Calculated properties

We ran r2SCAN on an H atom (neighbours Zn at 1.67 Å (which has 4 O), Ga at 1.79 Å (4 O); nearest O at 2.38 and 2.45 Å) at an O vacancy holding two H (charge 0; as two H on metals; the missing O was bonded to 2 In and 2 Zn; nearest metals Zn at 1.8 Å, Zn at 2.0 Å, In at 2.2 Å, Ga at 3.4 Å and Ga at 3.5 Å) in non-crystalline InGaZnO4 formed by cooling at 270 kelvin per picosecond (remark: such values missed their lab check, which had only other elements; a learned potential made the glass; includes a lasting rearrangement of the glass) and found that its ²H quadrupole coupling C_Q (eQV_zz/h) is 0.070 MHz and its η (EFG) is 0.10.

When nitrogen substituting for oxygen in amorphous indium gallium oxide with In:Ga = 3:1 (O site, d(O–Ga) = 1.89, 1.98 Å and d(O–In) = 2.15, 2.45 Å in the defect-free cell, E_F = E_CBM, chemical potentials from ½N2 and ½O2) is calculated with HSE06 (remark: a learned potential made the glass; not checked against measurements, and a related check on crystals missed; one site in one model), the defect formation energy E^f[X^q] for q = +1 is 4.69 eV and the defect formation energy E^f[X^q] for q = -1 is 4.06 eV.

We ran LDA + Kubo-Greenwood on PBEsol geometries on randomly distributed O interstitials in W in #229 (defect-to-lattice-site ratio 12.0:100, frozen ions, orientationally averaged) (remark: not checked against measurements; spin-orbit coupling, which is left out, would probably raise it; not fully relaxed) and found that its residual electrical resistivity is 87.9 μΩ-cm and its residual resistivity per unit defect concentration is 7.3 μΩ cm per % of sites.

We ran r²SCAN+rVV10 on an unsupported (110) nanosheet comprising 8 cationic layers of m-HfO2 (P21/c) (3 O removed per 38 Å² of each surface, with 2 F added in place of each) (remark: not checked against measurements) and found that its effective coordination number in cation layer 1 from the surface, averaged over both faces is 5.6, its effective coordination number in cation layer 2 from the surface, averaged over both faces is 7.4, its effective coordination number in cation layer 3 from the surface, averaged over both faces is 6.7 and its effective coordination number in cation layer 4 from the surface, averaged over both faces is 6.7.

When one additional H atom incorporated in an amorphous Ta4N5 matrix (in one cell, at the most stable site, with nearby atoms N 1.03, N 1.99, Ta 2.63 Å away, without zero-point energy) is calculated with RPBE on rescaled r²SCAN geometries (remark: not checked against measurements; a learned potential made the glass), the absorption energy per atom at the most stable site relative to H2 gas is -0.15 eV.

We ran r²SCAN+rVV10 on the In_Li defect at the (11-20) 180° domain wall in R3c LiNbO3 (Y-wall geometry, charge state +2, defect at (0.25, 0.25, 0.25) in the paraelectric parent's rhombohedral setting, one defect per 82 Å² of wall area) (remark: not checked against measurements; uncorrected for its images' field, which can attract the wall) and found that its activation energy of the single wall step that crosses the defect, taken in the easier direction is 0.415 eV, its E_b (wall step through the defect, harder direction) is 0.426 eV, its E_a for domain-wall motion past the defect (overall, easy direction) is 0.540 eV and its ΔE_barrier for the DW to pass the defect, overall, harder direction is 0.544 eV.

We ran r²SCAN+rVV10 on Pca2_1 ZrO2:Si with 3.12% Si on the cation sublattice and 1.56% uncompensated O vacancies on the O sublattice (σ = 0, Zr31SiO63 SQS (one configuration), homogeneous P reversal through P4_2/nmc) and found that its average displacement of the anions with respect to the cations is 0.539 Å and its effective charge per anion over the polarization reversal path is -1.96 e.

When the etch step (*GeH)(*Si)2SiF + HF(g) → (*GeH)(*Si)SiF2 + *SiH (HF breaking the Si-Si back bond) on Si0.5Ge0.5(100)-(2×1), with one H on each dimer atom (at the Si that starts bonded to F at 1.62, Si at 2.35, Si at 2.36 and Ge at 2.46 Å, whose 2.36 Å bond breaks, 1.22 nm² cell) is calculated with HSE06-D3(BJ)//r²SCAN+rVV10 with a ωB97M-V cluster correction (remark: not checked against measurements; one random arrangement of the alloy), the reactant adsorption energy (negative if bound) is -0.36 eV and the ΔE (separated reactants → product) is -0.98 eV.

We ran r²SCAN on r²SCAN+rVV10 geometries on the adsorbed product of the step O-AlMe2* + O3 → O-AlMe(OOOMe)* (earlier: AlMe3 monomer binds at O-H and loses Me as CH4) on hydroxylated α-Al2O3(0001) surface with 15.3 bridging OH groups per nm² (0.73 nm⁻² coverage) (remark: the product may have lower forms) and found that its adsorbate-induced VL shift vs. the surface before adsorption is 0.88 eV.

We ran RPBE on rescaled r²SCAN geometries on a free-standing 1.07 nm thick (100) film of Cu in Fm-3m (6 atomic layers, with 7.8 F atoms/nm² adsorbed in an ordered layer on the top face, 300 K, current along [001]) (remark: not checked against measurements) and found that its ballistic conductance per unit width at E − E_F = -0.2 eV is 9.36 G₀/nm, its ballistic conductance per unit width at E − E_F = -0.1 eV is 8.09 G₀/nm, its ballistic conductance per unit width at E − E_F = +0.1 eV is 10.1 G₀/nm and its ballistic conductance per unit width at E − E_F = +0.2 eV is 11.6 G₀/nm.

We ran binary-encounter-Bethe (BEB) theory on Hartree-Fock orbitals with an ωB97M-V threshold on gaseous In(dmp) (name: (3-dimethylaminopropyl)indium) (remark: not checked against measurements) and found that its ionization rate constant K_iz for Maxwellian electrons at T_e = 2 eV is 1.8e-15 m³/s, its ionization rate constant K_iz for Maxwellian electrons at T_e = 3 eV is 8.4e-15 m³/s, its ionization rate constant K_iz for Maxwellian electrons at T_e = 5 eV is 3.7e-14 m³/s and its ionization rate constant K_iz for Maxwellian electrons at T_e = 10 eV is 1.5e-13 m³/s.

We ran HSE06 (relaxed in HSE06) on oxygen interstitial defect in a-In-Zn-O, In/Zn = 1/2 (at a site where it rests at charge 0 as a peroxide ion, with O bonded to Zn at 1.97 Å, Zn at 2.08 Å, and O bonded to In at 2.13 Å, In at 2.23 Å, Zn at 2.42 Å) (remark: a learned potential made the glass; not checked against measurements, and a related check on crystals missed; the RPA puts such levels lower in energy; one site in one model) and found that its transition level ε(0/2−) measured down from the CBM is 0.42 eV.

We ran PBE0-D4//rev-vdW-DF2 on gaseous Be2B4H16 in the saturated vapor over solid Be(BH4)2 (infinite chains, sp. gr. I41cd, primitive cell containing 8 f.u.) (remark: the same calculation in rev-vdW-DF2 missed its lab check on differences between like compounds; melting and decomposition are ignored) and found that its mole fraction x at the 1 Torr vapor-pressure temperature is 0.0032.

When the gas-phase reaction [MoI4]2 → 2 MoI4 is calculated with a collision-limit estimate on r²SCAN-D4//PBE0-D3(BJ) (remark: not checked against measurements; a ground state's spin is unsure; at the collision or kT/h limit), the log10 k_∞ (s⁻¹), upper bound, 200 °C is 13.0 and the log10 k_∞ (s⁻¹), upper bound, 300 °C is 13.1.

We ran DD-r²SCAN on copper at the silicon position (CuSi) in α-quartz SiO2 (spin magnetic moments of 4 and 3 μB in charge states +1 and 0, respectively) (remark: the same atoms are lower as another defect; the carrier changes its orbital on the way; from an extrapolated curve; such barriers missed their lab check, and real ones can be far lower) and found that its classical hole capture barrier at charge 0 from the configuration coordinate diagram is 0.34 eV.

When La- and Ta-codoped o-HfO2 (Pca2₁), La at 12.5% and Ta at 12.5% of the cation sublattice (stress-free, one SQS (Hf24La4Ta4O64), homogeneous switching, polar layers become spacers and spacers become polar) is calculated with r²SCAN+rVV10 (remark: the polar phase is strongly distorted), the V‡ per cation site is 36.51 Å3 and the calculated energy gap (at the transition state) is 4.5 eV.

When SiGe (F-43m) with Ga on 6.25% of the Ge sites (1.5×10²¹ cm⁻³) (ordered alloy, periodic array of neutral dopants, at the undoped r2SCAN lattice, no spin-orbit coupling) is calculated with r2SCAN (remark: the same calculation in HSE06 missed its lab check), the optical effective mass of holes m*_opt is 0.345 m_e and the bare plasma frequency ω_p is 2.42 eV.

We ran transition-state theory on rev-vdW-DF2//r²SCAN+rVV10 on the reaction Ru(tmm)(CO)3 → C7H5O3Ru* + H* (by C-H scission; Ru(tmm)(CO)3 = tricarbonyl(trimethylenemethane)ruthenium) at a full inhibitor layer of 1,3-dimethylimidazol-2-ylidene (bound by IMe → C5H7N2* + ½ H2; 3.8 per nm²) on bare (0001) face of ruthenium (supercell area 1.57 nm², p_gas = 10 Pa) (remark: not checked against measurements; from a constrained structure, not a true saddle; the final products' energy is unknown; with estimated vibrations) and found that its log₁₀ of the net reaction rate per surface site (s⁻¹) at 150 °C, side reactions ignored is -45.9, its log₁₀ of the net reaction rate per surface site (s⁻¹) at 250 °C, side reactions ignored is -37.3 and its log₁₀ of the net reaction rate per surface site (s⁻¹) at 350 °C, side reactions ignored is -31.5.

When the gas-phase dissociation TaF5(py)⁺ → TaF5 + pyridine⁺ (py: pyridine) is calculated with ωB97M-V//ωB97X-D3(BJ) (remark: not checked against measurements), the ΔE of dissociation at 0 K is 0.32 eV.

We ran r²SCAN on HSE06 geometries on copper at the silicon position (CuSi) in sinoite (Si2N2O) (charge -1, spin 1, about C1 symmetry, nucleus: Cu with 1 O at 1.82 Å and 3 N at 1.87 to 1.91 Å, part of the defect and with the most spin) (remark: not checked against measurements) and found that its ⁶³Cu NQCC (eQV_zz/h) is -47.4 MHz.

When the reaction MoCl5 → MoCl4* + Cl* at a full inhibitor layer of pivalic acid (bound by tBuCOOH → C5H9O* + O* + ½ H2; 2.6 per nm²), less one molecule per cell, on bare Mo(110) (1.54 nm² cell, gas at 10 Pa) is calculated with transition-state theory on optB88-vdW//r²SCAN+rVV10 (remark: not checked against measurements; an upper limit; with estimated vibrations), the log₁₀ of the net reaction rate per surface site (s⁻¹) at 250 °C, side reactions ignored is 4.1, the log₁₀ of the net reaction rate per surface site (s⁻¹) at 400 °C, side reactions ignored is 4.1 and the log₁₀ of the net reaction rate per surface site (s⁻¹) at 550 °C, side reactions ignored is 4.0.

We ran r²SCAN+rVV10 on Mo single atom + 21.8° 5/7 tilt GB (N-N bonds) in free-standing h-BN monolayer (remark: this method missed its lab check; the highest hop lies on one face, not in the crossing) and found that its ΔE_TS for atom permeation, referenced to the gas-phase atom is 0.55 eV, its energy change on moving one Mo atom from the bulk to the transition state for crossing the sheet is 6.55 eV and its transition-state energy of through-layer migration, adatom on the pristine layer as reference is 0.80 eV.

We ran a collision-limit estimate on ωB97M(2)//PBE0-D3(BJ) on the gas-phase reaction W(NEtMe)5 → W(NEtMe)4 + NEtMe (remark: not checked against measurements) and found that its log10 k_∞ (s⁻¹), upper bound, 200 °C is 0.1, its log10 k_∞ (s⁻¹), upper bound, 300 °C is 3.7 and its log10 k_∞ (s⁻¹), upper bound, 400 °C is 6.1.

We ran ωB97X-D3(BJ) on gaseous Co(C2Me2)(CO)(NO)⁻ (doublet, anion of: (2-butyne)(carbonyl)(nitrosyl)cobalt) and found that its ZPVE is 2.728 eV.

We ran r²SCAN+rVV10 on Er-doped polar orthorhombic ZrO2 (Pca2₁) with Er on 6.25% of cation sites and charge-compensating vacancies on 1.56% of O sites ((001)-oriented film, ε = +2% (biaxial), one Zr30Er2O63 special quasirandom structure, monodomain, x1 along the long cell axis, x3 along P referenced to fluorite) (remark: not checked against measurements) and found that its stress-form piezoelectric constant (e33) is -2.07 C/m², its stress-form piezoelectric constant (e31) is -2.61 C/m², its stress-form piezoelectric constant (e32) is -2.04 C/m², its stress-form piezoelectric constant (e15) is -0.47 C/m² and its stress-form piezoelectric constant (e24) is 0.54 C/m².

When iPrOH adsorbed on a free monolayer of MoS2, with one top S in 16 missing (undissociated, 0.72 molecules/nm²) is calculated with r²SCAN+rVV10, the adsorbate charge state from Bader charge analysis (net charge, electron gain negative) is -0.01 e and the vacuum level shift upon adsorption is -0.23 eV.

When an extra Zn atom in organosilicate glass (SiCOH) with one methyl group to each Si (charge 0, mean over cells) is calculated with DD-PBE0 on r²SCAN geometries (remark: not checked against measurements; the glass is a bond-switching model; a lower path may be missing), the overall barrier to travel 10 Å from the most stable position is 1.46 eV.

We ran r²SCAN+rVV10 on rescaled r²SCAN geometries on oxygen trapped by the iridium vacancy in IrSi in #62 (O coordination: 2 Si + 1 Ir, incl. E_f of the Ir vacancy, μ_O from O2(g), μ_Ir from elemental Ir) (remark: not checked against measurements) and found that its E_sol (no ZPE) is -0.45 eV and its solution energy including r2SCAN zero-point energy is -0.41 eV.

We ran TASK on near-interface oxygen vacancy in a-Hf0.5Zr0.5O2/a-SiO2 (layer: amorphous Hf0.5Zr0.5O2, distance from interface 1: 5.6 Å, bonded atoms: 3 Zr) (remark: one site in one model; the same calculation in HSE06 missed its lab check) and found that its (+1/0) charge transition level above the VBM of amorphous Hf0.5Zr0.5O2 is 3.87 eV.

We ran r²SCAN+rVV10 on the reaction O-H* + SiMe3(NMe2) → O-SiMe3* + HNMe2 (SiMe3(NMe2) = (dimethylamino)trimethylsilane) on amorphous Ta2O5 with 4.7 OH per nm² (1.27 nm² cell) (remark: one patch of a glass that a learned potential made; the slab has a lower form) and found that its d_TS(H–N) of the bond formed in the reaction is 1.02 Å, its d_TS(Si–O) of the bond formed in the reaction is 1.85 Å, its O–H separation at the saddle point for the bond that breaks is 2.23 Å, its Si–N separation at the saddle point for the bond that breaks is 2.14 Å and its lower bound on the saddle-point imaginary frequency is 78 cm-1.

We ran binary-encounter-Bethe (BEB) theory on Hartree-Fock orbitals with an ωB97M-V threshold on gaseous Ga(vinyl)3 (name: trivinylgallium) (remark: not checked against measurements) and found that its ionization rate constant K_iz for Maxwellian electrons at T_e = 2 eV is 5.5e-16 m³/s, its ionization rate constant K_iz for Maxwellian electrons at T_e = 3 eV is 4.2e-15 m³/s, its ionization rate constant K_iz for Maxwellian electrons at T_e = 5 eV is 2.6e-14 m³/s and its ionization rate constant K_iz for Maxwellian electrons at T_e = 10 eV is 1.3e-13 m³/s.

When an O atom (bonded to 1 In and 2 Ga; 3.68 Å from the defect) at an O vacancy (charge +2; the missing O was bonded to 3 In; nearest metals In at 2.3 Å, In at 2.4 Å, In at 2.7 Å, Ga at 3.0 Å and Zn at 3.1 Å) in amorphous In-Ga-Zn oxide (In:Ga:Zn = 4:2:3) is calculated with r2SCAN (remark: not checked against measurements; a learned potential made the glass; includes a lasting rearrangement of the glass; without the cell's charged background, about 0.2 eV higher per unit of positive charge; with the core hole its sign may differ), the O 1s BE shift (initial state only) vs. mean O BE of the defect-free film is 0.08 eV and the initial-state O 1s core-level shift (CLS) from the same atom's binding energy in the pristine structure is -0.14 eV.